Task: estimate the r2SCAN+rVV10 result for Rh2Zr4Te13 in C2/m, #12.
Answer: magnetic moment per atom 0.00 μB per atom

Task: estimate the the study of doping limits (r2SCAN, against HSE06's band edges) result for C-type Pr2O3.
Answer: n-type doping limit below the conduction band minimum 0.11 eV and E_pin(p-type) − E_VBM 0.77 eV

Task: estimate the r2SCAN+rVV10 result for SrLa2Te4 in I-42d, #122.
Answer: crystal density 6.29 g/cm^3, energy relative to competing phases -1 meV atom⁻¹ and cohesive energy 4.85 eV atom⁻¹

Task: estimate the RPBE result for Sc5SbTe4(01-12) in R-3m, #166 (slab: large).
Answer: adsorption energy of atomic hydrogen at the GGA-RPBE level -0.72 eV, adsorption energy of atomic sulfur at the GGA-RPBE level -2.55 eV and hydrogen adsorption energy minus sulfur adsorption energy calculated with the RPBE functional 1.83 eV